{"compound": "trigonal BaMgHgCl6", "space_group": "#149", "method": "r2SCAN+rVV10", "mh* (ab plane) [mₑ]": 4.2, "hole effective mass along the c axis [mₑ]": 6.4}
{"compound": "tetragonal Ti5ZnBi2", "space_group": "#140", "method": "r2SCAN", "bulk elastic modulus [GPa]": 102}
{"compound": "tetragonal Sc2InAl2", "space_group": "#127", "method": "r2SCAN", "occupation n_3p per Al atom": 2.4, "DOS-weighted average of E − EF over occupied Al 3p states [eV]": -2.65}
{"compound": "hexagonal Rb3NbF8", "space_group": "#186", "method": "r2SCAN", "density of states effective mass for electrons [mₑ]": 49, "effective density of states for electrons at T = 300 K [cm^-3]": 8.7e+21, "energy offset of the second conduction band from the first [eV]": 0.00, "hole effective mass mh* [mₑ]": 6.7, "valence band DOS mass [mₑ]": 12, "valence-band effective DOS at 300 K [cm^-3]": 1e+21}
{"compound": "triclinic C22H18", "space_group": "#2", "method": "HSE06", "computed bandgap [eV]": 4.51}
{"compound": "monoclinic Tl8S3I2", "space_group": "#12", "method": "r2SCAN+rVV10", "dNN(Tl–S) [angstrom]": 2.90, "dNN(Tl–I) [angstrom]": 3.21}
{"compound": "monoclinic Y5ZrAs6", "space_group": "#12", "method": "r2SCAN", "computed bandgap [eV]": 0.00}
{"compound": "monoclinic Na3Rh2VS6", "space_group": "#12", "method": "r2SCAN shifted to the HSE06 gap", "refractive index n for 589 nm light polarised normal to (001)": 2.60, "refractive index at 589 nm for light polarized along b": 3.25, "index of refraction along a at a wavelength of 589 nm": 3.26}
{"compound": "orthorhombic Hf2Fe2Al", "space_group": "#65", "method": "r2SCAN", "occupation n_5d per Hf atom": 3.2, "DOS-weighted average of E − EF over occupied Hf 5d states [eV]": -2.46, "occupation n_3d per Fe atom": 6.8, "DOS-weighted average of E − EF over occupied Fe 3d states [eV]": -2.53, "occupation n_3p per Al atom": 2.4, "DOS-weighted average of E − EF over occupied Al 3p states [eV]": -2.83}
{"compound": "GeClF", "space_group": "P1", "method": "r2SCAN", "r2SCAN Eg w/o SOC [eV]": 4.50}
{"compound": "tetragonal Sr2Pt6BAs", "space_group": "#107", "method": "r2SCAN", "intraband plasma frequency [eV]": 3.58, "rms band velocity at the Fermi level [×10⁵ m/s]": 7.34, "product of electrical resistivity ρ and carrier mean free path λ [×10⁻¹⁶ Ω m²]": 29.0, "lowest Drude plasma frequency [eV]": 3.30, "largest principal plasma frequency [eV]": 4.08, "ρλ along the most favorable axis [×10⁻¹⁶ Ω m²]": 22.0}
{"compound": "Ca2CuAu", "space_group": "P21/m", "method": "r2SCAN", "spectral width of the hyperbolic regime [eV]": 0.00, "average imaginary part of the interband relative permittivity (800–2500 nm)": 25}
{"compound": "tetragonal BaLaCuO4", "space_group": "#107", "method": "r2SCAN", "Pugh ratio (K/G)": 1.98, "longitudinal sound velocity [km/s]": 5.54, "sound velocity vT (shear mode) [km/s]": 3.05, "vm [km/s]": 3.40, "Debye temp. [K]": 419, "minimum lattice thermal conductivity [W/(m·K)]": 1.1}
{"compound": "monoclinic C6H8AgN3O2", "space_group": "#4", "method": "r2SCAN+rVV10", "C46 [GPa]": 0.1}
{"compound": "cubic LaYGaAl", "space_group": "#216", "method": "r2SCAN", "450 nm reflectance [%]": 62, "550 nm reflectance [%]": 61, "633 nm reflectance [%]": 63, "650 nm reflectance [%]": 63}
{"compound": "rhombohedral Au4Ga2Sn", "space_group": "#166", "method": "r2SCAN", "ΔHf [eV per atom]": -0.11}